Formula & Symmetry & System & lab value & Functional & Remark & Result \\
\hline
tetragonal CuO & P42/mmc & (101) surface plane, 10.1 Å film & - & MACE-MPA-0 (machine-learned potential) & - & surface formation energy 0.54 J/m² \\
hexagonal RhCo2 & P-6m2 & - & - & DFT-LDA & doubtful: it includes the strain energy of another functional's geometry & formation energy from the elements 0.14 eV atom⁻¹ \\
Hf2InC MAX phase & - & C-site Si (Si_C), 1 in 8 & - & r²SCAN & - & density of states N(E) averaged over approximately E_F ± 0.4 eV 0.284 states/eV per atom \\
tetragonal CdS & I-4m2 & S-site Cl (Cl_S), under -0.5% of biaxial strain in the (001) plane, 1 in 16 & - & revTPSS & doubtful: it includes the strain energy of another functional's geometry & substitutional energy 0.50 eV \\
tetragonal CoRh2O4 & I41/amd & Co-site In (In_Co), 1 in 4 & - & GGA-PBEsol & - & length of lattice vector a 6.025 Å; lattice parameter c 8.512 Å; average distance from the impurity site to the 4 nearest atoms 2.093 Å; relative variation of the volume per atom 3.244 % \\
hexagonal HfFeGe & P-62m & (10-10) surface plane, 5.6 Å film & - & CHGNet 0.3.0 (machine-learned potential) & - & surface formation energy 1.60 J/m² \\
Ba2TiNbO6 & P4/mmm & neutral Ti-on-Ba antisite, 30-atom cell & - & GGA-PBEsol & - & density of states N(E) averaged over approximately E_F ± 0.4 eV 0.306 states/eV per atom \\
CdI2-type GeI2 & P-3m1 & sheet, 3 layers & - & GGA-PBE & - & electron affinity 3.75 eV \\
CdHgTe2 & P-4m2 & - & - & PET-OMAD-S (machine-learned potential) & - & cell volume per atom 34.4 Å³ per atom \\
rock-salt CaO & Fm-3m & (110) surface plane, 6.8 Å film & CaO (Fm-3m): electron affinity 0.8 eV (approximate) & PBE+D3(BJ) & - & electron affinity 1.47 eV \\
InAl2As3 & I-4m2 & - & - & SCAN & - & computed energy band gap 1.45 eV \\
trigonal PbGe & P3m1 & (11-20) surface plane, 5.8 Å film & - & AM05 & doubtful: it includes the strain energy of another functional's geometry & surface formation energy 0.31 J/m² \\